Computed values

When Sn-alloyed anatase TiO2 with 4 Sn on the Ti sublattice per 8 formula units (one SQS realization, zero-stress geometry, s.g. P2221, axes in the parent anatase setting with a ≤ b, fixed-cell monodomain response at 0 K) is calculated with PBEsol (remark: the same calculation in r2SCAN+rVV10 missed its lab check; a very soft mode makes the permittivity uncertain along one axis), the isotropic average of the static dielectric tensor is 70.8, the static dielectric constant along a is 99.0, the zero-frequency dielectric constant for E ∥ b is 99.0 and the static dielectric tensor component ε_cc is 14.5.
When polar orthorhombic (Pca21) Hf0.5Zr0.5O2 with Co on 3.12% of the cation sites and compensating vacancies on 1.56% of the O sites (stress-free, one quasi-random Zr16Hf15CoO63 cell) is calculated with r2SCAN, the direction-averaged clamped-strain static permittivity is 23.6, the κ along the long axis a (static, fixed strain) is 20.5, the static dielectric tensor component ε_22 at constant strain is 25.2 and the polar-axis (c) static dielectric constant, strain-clamped is 25.2.
We ran PBEsol on tetragonal (P42/nmc) HfO2 with Y on 12.5% of the cation sites and F on 6.25% of the anion sites (stress-free, one quasi-random Hf28Y4O60F4 cell) (remark: the same calculation in r2SCAN+rVV10 missed its lab check; the tetragonal cell is distorted, and is tetragonal only on average; linear only in small fields) and found that its direction-averaged clamped-strain static permittivity is 34.8, its lowest principal static dielectric constant at constant strain is 21.4, its middle eigenvalue of the static dielectric tensor at fixed strain is 35.2 and its largest principal low-frequency dielectric constant, clamped (fixed strain) is 47.7.
When (Ba, Nb) co-doped monoclinic ZrO2 (P21/c) with 3.12% Ba and 6.25% Nb on the cation sites (fully relaxed Zr29Nb2BaO64 supercell, one special quasi-random structure) is calculated with LDA, the direction-averaged clamped-strain static permittivity is 21.0, the lowest principal static dielectric constant at constant strain is 16.8, the middle eigenvalue of the static dielectric tensor at fixed strain is 22.2 and the largest principal low-frequency dielectric constant, clamped (fixed strain) is 24.0.
We ran LDA on t-phase HfO2 (space group P42/nmc) with 6.25 cation% Ca and 6.25 cation% Mo (fully relaxed Hf28Ca2Mo2O64 supercell, one special quasi-random structure) (remark: the same calculation in r2SCAN+rVV10 missed its lab check; the tetragonal cell is distorted, and is tetragonal only on average; the cell is held, and may deform if free) and found that its direction-averaged clamped-strain static permittivity is 29.0, its lowest principal static dielectric constant at constant strain is 21.5, its middle eigenvalue of the static dielectric tensor at fixed strain is 29.4 and its largest principal low-frequency dielectric constant, clamped (fixed strain) is 36.2.
We ran LDA on Ti-doped tetragonal ZrO2 (P42/nmc) with 6.25% of the cation sites substituted (fully relaxed Zr30Ti2O64 supercell, one special quasi-random structure) (remark: the same calculation in r2SCAN+rVV10 missed its lab check; the cell is held, and may deform if free) and found that its direction-averaged clamped-strain static permittivity is 42.8, its lowest principal static dielectric constant at constant strain is 21.9, its middle eigenvalue of the static dielectric tensor at fixed strain is 49.6 and its largest principal low-frequency dielectric constant, clamped (fixed strain) is 57.0.
When P21/c Hf0.5Zr0.5O2 with 18.8% of the cations replaced by Sb, charge-balanced by O vacancies at 4.69% site concentration (fully relaxed Hf13Zr13Sb6O61 supercell, one special quasi-random structure) is calculated with r2SCAN+rVV10, the direction-averaged clamped-strain static permittivity is 21.8, the lowest principal static dielectric constant at constant strain is 18.6, the middle eigenvalue of the static dielectric tensor at fixed strain is 21.8 and the largest principal low-frequency dielectric constant, clamped (fixed strain) is 24.9.
We ran PBEsol on polar orthorhombic (Pca21) ZrO2 with N on 3.12% of the anion sites and compensating vacancies on 1.56% of the O sites ((111) film, biaxial misfit strain -2%, Zr32O61N2 computational cell) (remark: not checked against measurements) and found that its direction-averaged clamped-strain static permittivity is 25.7, its out-of-plane static dielectric constant at fixed strain is 27.1, its direction-averaged optical permittivity is 5.61, its κ along the long axis a (static, fixed strain) is 21.8, its static dielectric tensor component ε_22 at constant strain is 26.4 and its polar-axis (c) static dielectric constant, strain-clamped is 28.9.
We ran HSE06 on monoclinic (P21/c) ZrO2 with In on 12.5% of the cation sites and compensating vacancies on 3.12% of the O sites (stress-free, one quasi-random Zr28In4O62 cell) and found that its direction-averaged clamped-strain static permittivity is 18.6, its lowest principal static dielectric constant at constant strain is 16.2, its middle eigenvalue of the static dielectric tensor at fixed strain is 19.0 and its largest principal low-frequency dielectric constant, clamped (fixed strain) is 20.5.
We ran LDA on Ce-doped tetragonal Hf0.5Zr0.5O2 (P42/nmc) with 12.5% of the cation sites substituted (coherent with the (111) plane of the polar phase at +2% biaxial strain, in its own most stable orientation, one SQS supercell (Hf14Zr14Ce4O64)) (remark: the same calculation in r2SCAN+rVV10 missed its lab check; the tetragonal cell is distorted, and is tetragonal only on average) and found that its direction-averaged clamped-strain static permittivity is 32.0, its strain-clamped static relative permittivity normal to the film, c axis at about 55° to the normal is 28.8, its lowest principal static dielectric constant at constant strain is 23.0, its middle eigenvalue of the static dielectric tensor at fixed strain is 34.8 and its largest principal low-frequency dielectric constant, clamped (fixed strain) is 38.1.
When HfO2 (Pca2₁) doped with Ti at 6.25% of the cation sublattice ((111) film, -1% biaxial strain, one Hf30Ti2O64 SQS) is calculated with r2SCAN+rVV10 (remark: not checked against measurements), the direction-averaged clamped-strain static permittivity is 21.9, the out-of-plane static dielectric constant at fixed strain is 22.8, the direction-averaged optical permittivity is 4.88, the κ along the long axis a (static, fixed strain) is 19.7, the static dielectric tensor component ε_22 at constant strain is 23.9 and the polar-axis (c) static dielectric constant, strain-clamped is 22.3.
When tetragonal (P42/nmc) Hf0.5Zr0.5O2 with Y on 18.8% of the cation sites and compensating vacancies on 4.69% of the O sites (stress-free, one quasi-random Hf13Zr13Y6O61 cell) is calculated with HSE06 (remark: the same calculation in r2SCAN+rVV10 missed its lab check; the tetragonal cell is distorted, and is tetragonal only on average; nearer to cubic than to tetragonal), the direction-averaged clamped-strain static permittivity is 29.0, the lowest principal static dielectric constant at constant strain is 25.4, the middle eigenvalue of the static dielectric tensor at fixed strain is 26.1 and the largest principal low-frequency dielectric constant, clamped (fixed strain) is 35.4.